DFT results

1. 2H-CuInO2 (P63/mmc), Cd substituting for Cu, 1 in 8: PBEsol theoretical HOMO-LUMO energy gap ΔEHL 0.000 eV
2. InGaSSe (No. 156), freestanding sheet, 3-layer stack: PBE+D3(BJ) (remark: doubtful) VBM depth below vacuum 5.71 eV